We ran LDA on a (111) slab of Cu3Au-type MgPt3 (11.3 Å thick film) and found that its density of states within about 0.2 eV of the Fermi level is 0.928 states/eV per atom.
We ran vdW-DF3-opt1 on a (100) slab of TaNi4Ga (C2/m) (6.4 Å thick film) and found that its density of states within about 0.2 eV of the Fermi level is 0.647 states/eV per atom.
We ran rMS-RPBEl on a (110) film of LiNi2Si (about 10 Å thick, with Cu for the outermost Li) and found that its density of states within about 0.2 eV of the Fermi level is 0.531 states/eV per atom.
When NbWMo (C2/m) is calculated with r2SCAN+SOC, the density of states within about 0.2 eV of the Fermi level is 0.469 states/eV per atom.